- a-In–Ga–Zn–O with cation ratio In:Ga:Zn = 5:1:6, In atom (with a share of the trapped electrons; neighbours O at 2.10, 2.14 and 2.22 Å; nearest metal In at 2.98 Å; 3.08 Å from the defect) at interstitial H (charge -1; as a hydroxyl; nearest metals In at 2.6 Å, In at 2.6 Å, In at 2.6 Å, Ga at 2.7 Å and Zn at 2.9 Å): r2SCAN (remark: such values missed their lab check, which had only other elements; a learned potential made the glass; it may ionize in a larger cell; metals trap two of the electrons, and in HSE06 such forms are almost never as stable as charge +1; includes a lasting rearrangement of the glass; the sign means little, as η is near 1) quadrupole coupling C_Q of ¹¹⁵In 225 MHz, field-gradient asymmetry η 0.80
- zircon-type ZrSiO$_{4}$, $\mathrm{Al_{Si}}$, charge 0, spin 1/2, about Cs symmetry, nucleus: Al with 4 O at 1.70 to 1.82 Å, part of the defect, 1.82 Å from the atom with the most spin: r²SCAN on HSE06 geometries (remark: a lower, rearranged state exists; the isotropic part lacks core polarization) isotropic ²⁷Al hyperfine coupling a -22.8 MHz, axial ²⁷Al hyperfine coupling b (A∥ = a + 2b) 1.10 MHz
- rutile TiO$_{2}$ with 2 Ti replaced by Y and 1 oxygen vacancy in a supercell of 8 formula units, lowest arrangement found, (110) film clamped to the lattice of SnO2, space group Imm2, the ideal rutile cell's axes a ≤ b: r²SCAN+rVV10 (remark: not checked against measurements; for one orientation of the dopants; the film keeps a shear from its dopants' order) lattice constant a 4.723 Å, lattice constant b 4.723 Å, lattice constant c 3.207 Å
- amorphous Al$_{2}$O$_{3}$/amorphous InGaZnO$_{4}$ heterostructure, In atom (bonded to 5 O at 2.07 to 2.19 Å; 2.7 Å from the defect's centre; 6.1 Å into the amorphous InGaZnO4 from the interface) at an O vacancy with added 2 H (charge +4; 6.3 Å into the amorphous InGaZnO4 from the interface) in a stack: HSE06 ΔSCF (remark: atoms' shifts narrowly missed their lab check; one small model of the interface; includes a wider rearrangement of the stack; an unsure alignment; the passivant doesn't stay bonded at the defect) core-level In 3d binding-energy shift (relative to the same atom without the defect) 0.73 eV
- a-In–Ga–Zn–O with cation ratio In:Ga:Zn = 2:1:3, O atom (bonded to 1 In and 3 Zn at 1.93 to 2.19 Å), defect-free, quenched sample 7: r²SCAN with semicore states (remark: such values missed their lab check; a learned potential made the glass) quadrupole coupling C_Q of ¹⁷O -1.98 MHz
- a-In–Ga–Zn–O with cation ratio In:Ga:Zn = 1:4:1, O atom (neighbours Ga at 1.87 Å (which has 4 O), Ga at 1.90 Å (5 O), Zn at 2.00 Å (4 O)), defect-free, quenched sample 4: LAK ΔSCF on r²SCAN geometries (remark: not checked against measurements; a learned potential made the glass) core-level O 1s binding-energy shift (relative to its element's mean in the defect-free film) -0.31 eV
- MoO2(acac)2 adsorbed on Mo(110) precovered with 5.7 CH3 per nm², 1.75 nm² cell, acac: acetylacetonate: RPBE//rev-vdW-DF2 (remark: the same calculation in rev-vdW-DF2 missed its lab check on clean surfaces; an adsorbed state may be short-lived) change in adsorption energy from the clean surface (positive if weaker) 2.59 eV
- amorphous GaZnO_x (Ga/Zn = 1/5), O atom (bonded to 4 Zn; 2.85 Å from the defect) at an O vacancy holding one H (charge +1; as H on metal; the missing O was bonded to 5 Zn; nearest metals Zn at 2.1 Å, Zn at 2.1 Å, Zn at 2.4 Å, Zn at 2.4 Å and Zn at 2.8 Å): HSE06 on r²SCAN geometries (remark: such values missed their lab check; a learned potential made the glass; the sign means little, as η is near 1) quadrupole coupling C_Q of ¹⁷O -2.89 MHz